Crystal & Symmetry & System & Theory & Result \\
\hline
calcite-type FeBO3 & R-3c & neutral B-on-Fe antisite, 40-atom cell & DFT-PBEsol & mean outward shift of the defect site's first shell of neighbours -0.072 Å; largest shift of a host atom 0.334 Å \\
MnP-type zirconium monotelluride & - & (010) facet, 7.5 Å film & PET-OMat-S (machine-learned potential) & surface energy 0.85 J/m2 \\
Li$_4$NI & R-3m & nickel atom occupying a lithium lattice site (NiLi) (4-fold site), 25% Ni & DFT-r2SCAN & net spin moment of the cell 1 μB; largest spin moment on one atom 0.822 μB \\
PdSe2 & Pa-3 & Co substituting for Pd, 12.5% Co & DFT-PBE & density of states within about 0.4 eV of the Fermi level 0.589 states/eV per atom \\